| Crystal | Space group | Case | Method | Calculated bandgap [eV] |
|---|---|---|---|---|
| Pt6GeSi2 | P31m | +0.75% biaxial strain in the (0001) plane | r²SCAN+rVV10 | 0.00 |